According to r2SCAN+rVV10, MgBeTe2 in Pna21 has a smallest principal value of the conduction-band effective mass tensor of 0.23 m0, an electron effective mass in the heaviest direction of 0.83 m0, an energy of the next band above the CBM at the same k-point, relative to the CBM of 0.37 eV, a minimum energy separation to the next conduction band for states near the CBM of 0.00 eV, an energy separation between the CBM and the opposite-spin conduction band edge of 0.00 eV and a m_h* along the lightest direction of 0.46 m0.

At the r2SCAN+rVV10 level, ZnGaON in R3m shows a crystal density of 5.98 g/cm^3, a formation energy ΔE_cp relative to the most competing phases of 8 meV atom⁻¹ and an energy of cohesion of 4.28 eV atom⁻¹.

According to r2SCAN+rVV10, the rubidium sodium vanadium selenide Rb2NaVSe4 in Fddd has an average volume per atom of 32.8 Å³/atom.

According to DFT-r2SCAN, the (114) facet of LaZnPO in P4/nmm has an E_surf of 0.92 J/m^2.

According to r2SCAN+rVV10, ScSb2Te2 in R-3m has a formation energy per atom of -0.69 eV atom⁻¹.

According to DFT-r2SCAN, BeSi3As2 in I-4m2 has an average volume per atom of 19.4 Å³/atom.

According to r2SCAN+U, BaV(PO4)2 in C2/m has an average volume per atom of 13.6 Å³/atom.

According to DFT-r2SCAN, Li3Cd28VSe32 in P-42m has an average volume per atom of 28.3 Å³/atom.